DFT results

Q: What does r²SCAN give for an O vacancy with added F near the interface of amorphous La2O3 on amorphous SiO2 (1.8 Å into the amorphous La2O3 from interface 1) (remark: one site in one model; a metastable level in HSE06; the glass itself may hold the carrier; includes a wider rearrangement of the stack; the same calculation in HSE06 missed its lab check)?
A: The thermodynamic charge-state transition energy (+2/+1) measured from the valence band top of amorphous La₂O₃ is 0.31 eV and the thermodynamic charge-state transition energy (+1/0) measured from the valence band top of amorphous La₂O₃ is 3.55 eV.